Formula & Theory & Nearest surface Ru distance from adsorbate Al [Å] & Minimum Al-Al bond length between adsorbate and surface [Å] & Adsorbate Al–N bond length [Å] & Adsorbate C–N bond length [Å] \\
\hline
Al(N(CH3)2)* on Al/Ru-terminated RuAl(110) & rev-vdW-DF2 & 2.47 & 2.84 & 1.79 & 1.45 \\